When the gas-phase abstraction GaF3 + SiCl3 → GaF2 + SiCl3F is calculated with r2SCAN-D4//ωB97X-D3(BJ) (remark: the same calculation in ωB97M-V missed its lab check on activation energies), the ΔH‡(298 K) relative to separated reactants on the doublet surface is -38.0 kJ mol⁻¹.
When the protolytic ligand substitution of Co(CH2CHCH2)(CO)3(g) with HN(CH3)2(g) that produces Co(N(CH3)2)(CO)3(g) and releases CH3CHCH2(g) is calculated with r2SCAN-D4//ωB97X-D3(BJ) (remark: the same calculation in ωB97M-V missed its lab check on activation energies; the saddle lies below the separated products), the H(TS) − H(separated reactants) at 298 K on the singlet (S = 0) surface is 76.2 kJ mol⁻¹.
We ran PW6B95-D3(BJ)//ωB97X-D3(BJ) on the gas-phase reaction B(CH3)(NH2)2 + NH3 → B(NH2)3 + CH4 (remark: the same calculation in ωB97M-V missed its lab check on activation energies) and found that its H(TS) − H(separated reactants) at 298 K on the singlet (S = 0) surface is 206.6 kJ mol⁻¹.
We ran PW6B95-D3(BJ)//ωB97X-D3(BJ) on the gas-phase reaction Mo(CH2CHCH2)4 + HCOOH → Mo(CH2CHCH2)3(HCOO) + CH3CHCH2 (remark: the same calculation in ωB97M-V missed its lab check on activation energies; part of the path wasn't followed, so the barrier may be higher) and found that its H(TS) − H(separated reactants) at 298 K on the singlet (S = 0) surface is 94.3 kJ mol⁻¹.